{"formula": "PbSiGe2", "sg": "Pmm2, #25", "case": "-0.75% (001) biaxial strain", "xc": "PBEsol", "electronic density of states near the Fermi level (within about 0.2 eV) [states/eV per atom]": 0.130, "E_strain [meV atom⁻¹]": 0.845, "mean biaxial stress (tension positive) [GPa]": -0.699}
{"formula": "V2NiCoSb4", "sg": "P-3m1, #164", "xc": "vdW-DF3-opt2", "electronic density of states near the Fermi level (within about 0.2 eV) [states/eV per atom]": 0.782}
{"formula": "TiRh2Al5", "sg": "Cm", "xc": "PBEsol", "electronic density of states near the Fermi level (within about 0.2 eV) [states/eV per atom]": 0.527}
{"formula": "TaHf2VSi4", "sg": "Pmmm, #47", "case": "pressure: 12 GPa", "xc": "WC", "electronic density of states near the Fermi level (within about 0.2 eV) [states/eV per atom]": 0.459}
{"formula": "VRbS2", "sg": "R-3m, #166", "xc": "WC", "electronic density of states near the Fermi level (within about 0.2 eV) [states/eV per atom]": 0.972, "average vF [10⁵ m/s]": 0.950, "spin polarization P close to the Fermi level [%]": 99.96, "largest on-site spin moment [μ_B]": 1.796}
{"formula": "Ni5HfSc4", "sg": "P4/mmm, #123", "xc": "SG4", "electronic density of states near the Fermi level (within about 0.2 eV) [states/eV per atom]": 0.745}
{"formula": "VPtGeSi", "sg": "P4mm, #99", "xc": "PBEsol", "electronic density of states near the Fermi level (within about 0.2 eV) [states/eV per atom]": 0.651, "Hill shear modulus [GPa]": 70.87, "Hill Young's modulus EH [GPa]": 186.9, "C11 [GPa]": 206.3, "C12 [GPa]": 145.5, "C13 [GPa]": 147.1}
{"formula": "Al3Y2Si2", "sg": "C2/m, #12", "case": "-1.2% (100) biaxial strain", "xc": "HISS", "electronic density of states near the Fermi level (within about 0.2 eV) [states/eV per atom]": 0.243}